Computed values

When a vacuum-separated Hf0.5Zr0.5O2 (010) slab containing 6 cation layers and constructed from the monoclinic structure (space group P21/c) (alternating Hf/Zr layers, coverage of 2 HCl per 27 Å² surface cell on each side) is calculated with LDA on r2SCAN+rVV10 geometries (remark: not checked against measurements), the specific surface energy (mean of both faces, relative to the crystal and free HCl at 0 K) is -0.46 J/m^2, the energy with respect to the bulk monoclinic (P21/c) phase and isolated HCl at 0 K is -126.5 meV per cation and the ΔE_ads per HCl vs. the bare slab (exothermic if negative) is -1.745 eV.
We ran one-shot HSE06 on r2SCAN+rVV10 orbitals and geometries on a freestanding (111)-oriented HfO2 thin film 5 cation layers thick, cut from the ferroelectric orthorhombic Pca2_1 phase (polar axis ∥ c, biaxial strain ε = -1.5%, 1 × (OH⁻ on the +P face, H⁺ on the −P face) added per 44 Å² surface cell) (remark: not checked against measurements) and found that its specific surface energy (mean of both faces, relative to the equally strained crystal and free H2O at 0 K) is 0.87 J/m^2, its energy relative to the bulk monoclinic (P21/c) phase without strain and free H2O at 0 K is 332.9 meV per cation, its energy of the equally strained parent crystal relative to the unstrained bulk monoclinic (P21/c) phase is 95.1 meV per cation and its reaction energy relative to the bare film per pair of charges added to the surfaces, with uptake of H2O (negative if favorable) is -2.270 eV.
When a free-standing (010) film of 6 cation layers cut from antipolar orthorhombic (Pbca) ZrO2 (indexed on a 10.1 × 5.3 × 5.1 Å cell, with 2 × (O replaced by 2 F) on each face per 51 Å² cell) is calculated with one-shot HSE06 on r2SCAN+rVV10 orbitals and geometries (remark: not checked against measurements), the specific surface energy (mean of both faces, relative to the crystal and free HF and H2O at 0 K) is -0.14 J/m^2, the formation energy relative to bulk monoclinic P21/c and gas-phase HF and H2O at 0 K is 17.7 meV per cation, the E(parent bulk) − E(monoclinic P21/c bulk) is 54.5 meV per cation, the E(products) − E(reactants) per O replaced by 2 F when the clean slab reacts with HF and liberates H2O is -2.690 eV and the ionisation potential shift relative to the clean slab (measured from the bulk valence band maximum, averaged over the two faces) is -0.61 eV.
When a free-standing (100) film of 6 cation layers cut from β (C2/m) Ga2O3 (indexed on a 12.2 × 3.0 × 5.8 Å cell, at +2% biaxial strain, bare) is calculated with LDA on r2SCAN+rVV10 geometries (remark: not checked against measurements), the specific surface energy (mean of both faces, relative to the equally strained crystal) is 0.86 J/m^2, the energy relative to the bulk β (C2/m) phase without strain is 193.3 meV per cation, the energy of the equally strained crystal that it was cut from relative to the bulk β (C2/m) phase without strain is 28.5 meV per cation and the magnitude of the vacuum-level offset between the two faces is 0.00 eV.